First-principles data

When BaTa4O6 (P4/mmm) is calculated with r²SCAN, the volume-specific absorption cross-section σ_abs/V of a small sphere in H₂O (400–700 nm) is 17 μm²/μm³ and the volume-specific absorption cross-section σ_abs/V of a small sphere in H₂O (700–1350 nm) is 6.0 μm²/μm³.